DFT results

polar orthorhombic (Pca21) ZrO2 with In on 6.25% of the cation sites and Ta on 6.25% of the cation sites, stress-free, one quasi-random Zr28In2Ta2O64 cell, single domain, axis 1 the long one and 3 along the polarization as counted from fluorite by DFT (r2SCAN) (remark: not checked against measurements) => e33 piezoelectric coefficient -1.56 C m⁻², e31 piezoelectric coefficient -2.34 C m⁻², e32 piezoelectric coefficient -1.89 C m⁻², e15 piezoelectric coefficient -0.34 C m⁻², e24 piezoelectric coefficient 0.72 C m⁻²
wurtzite AlN alloyed with In at 16.7% of the cation sites, stress-free, one quasi-random Al40In8N48 cell, single domain by DFT (r2SCAN) (remark: not checked against measurements) => e33 piezoelectric coefficient 1.32 C m⁻², e31 piezoelectric coefficient -0.57 C m⁻², e15 piezoelectric coefficient -0.34 C m⁻², e31,f -0.95 C m⁻²
polar orthorhombic Hf$_{0.5}$Zr$_{0.5}$O$_{2}$ whose cation sites are 3.12% La and 3.12% Y, with 1.56% of the O sites vacant to compensate, stress-free, one quasi-random Hf15Zr15LaYO63 cell, single domain, axis 1 the long one and 3 along the polarization as counted from fluorite by hybrid DFT (HSE06) (remark: not checked against measurements) => e33 piezoelectric coefficient -1.35 C m⁻², e31 piezoelectric coefficient -1.71 C m⁻², e32 piezoelectric coefficient -1.64 C m⁻², e15 piezoelectric coefficient -0.29 C m⁻², e24 piezoelectric coefficient 0.54 C m⁻²
polar orthorhombic (Pca21) Hf0.5Zr0.5O2 with Al on 3.12% of the cation sites, Ga on 3.12% of the cation sites and compensating vacancies on 1.56% of the O sites, stress-free, one quasi-random Hf15Zr15AlGaO63 cell, single domain, axis 1 the long one and 3 along the polarization as counted from fluorite by DFT-PBEsol (remark: not checked against measurements) => e33 piezoelectric coefficient -1.44 C m⁻², e31 piezoelectric coefficient -1.74 C m⁻², e32 piezoelectric coefficient -1.63 C m⁻², e15 piezoelectric coefficient -0.37 C m⁻², e24 piezoelectric coefficient 1.01 C m⁻²
wurtzite Al$_{0.67}$Sc$_{0.33}$N alloyed with Y at 2.08% of the cation sites, stress-free, one quasi-random Al31Sc16YN48 cell, single domain by DFT (LDA) (remark: not checked against measurements) => e33 piezoelectric coefficient 2.89 C m⁻², e31 piezoelectric coefficient -0.81 C m⁻², e15 piezoelectric coefficient -0.27 C m⁻², e31,f -3.05 C m⁻²
AlN (wurtzite), Mg content 6.25% and W content 2.08% of cation sites, stress-free, one quasi-random Al44Mg3WN48 cell, single domain by DFT (r2SCAN) (remark: not checked against measurements) => e33 piezoelectric coefficient 1.61 C m⁻², e31 piezoelectric coefficient -0.58 C m⁻², e15 piezoelectric coefficient -0.28 C m⁻², e31,f -1.09 C m⁻²
o-Hf$_{0.5}$Zr$_{0.5}$O$_{2}$ (Pca2₁, polar), (001) film at 0% biaxial strain, one quasi-random Hf16Zr16O64 cell, single domain, axis 1 the long one and 3 along the polarization as counted from fluorite by DFT (LDA) (remark: not checked against measurements) => e33 piezoelectric coefficient -1.61 C m⁻², e31 piezoelectric coefficient -1.24 C m⁻², e32 piezoelectric coefficient -1.53 C m⁻², e15 piezoelectric coefficient -0.17 C m⁻², e24 piezoelectric coefficient 0.74 C m⁻²
polar orthorhombic (Pca21) ZrO2 with Cr on 12.5% of the cation sites and compensating vacancies on 3.12% of the O sites, stress-free, one quasi-random Zr28Cr4O62 cell, single domain, axis 1 the long one and 3 along the polarization as counted from fluorite by r²SCAN+rVV10 (remark: not checked against measurements) => e33 piezoelectric coefficient -1.12 C m⁻², e31 piezoelectric coefficient -0.89 C m⁻², e32 piezoelectric coefficient -1.40 C m⁻², e15 piezoelectric coefficient -0.08 C m⁻², e24 piezoelectric coefficient 0.64 C m⁻²